When the reaction Si-O + H2S → Si-SH + H-O of one molecule with one Si-O bond in a-SiO2 (at one 1.64 Å bond picked for a low transition state, with the attacked Si bonded to 4 O, and the leaving O to 2 Si at an angle of 128° to the bond) is calculated with r²SCAN on r²SCAN+rVV10 geometries (remark: barely checked against measurements; a learned potential made the glass; probably about 0.2 eV too low, to judge by coupled cluster on molecules), the energy of the activated complex relative to the free gas and the bare glass is 1.32 eV and the ΔE‡ relative to the molecule's lowest minimum beside the bond is 1.40 eV.